Computed values

We ran r2SCAN on PdLaGe2Si (I4mm) and found that its bulk modulus is 102 GPa.